DFT results

Ta2TiC3 (space group No. 164)
functional: DFT (PBE)
formation energy: -0.77 eV/atom

CsCl-type LiAg
functional: PET-OMAD-S (machine-learned potential)
formation energy: -0.18 eV/atom

Ru2RhAl3 (space group No. 164)
functional: PET-OMAD-S (machine-learned potential)
formation energy: -0.82 eV/atom

ZrNbN2 (space group P-6m2)
functional: DFT (PBEsol)
formation energy: -1.58 eV/atom

AgNi2Sn (space group No. 225)
functional: DFT (r2SCAN)
formation energy: -0.01 eV/atom

Pt2CuAg (space group No. 123)
functional: DFT (PBEsol)
formation energy: 0.02 eV/atom

HgZn2SSe2 (space group No. 119)
functional: PBE+D4
formation energy: -0.57 eV/atom

W3Ag (space group No. 221)
functional: DFT (r2SCAN)
formation energy: 0.59 eV/atom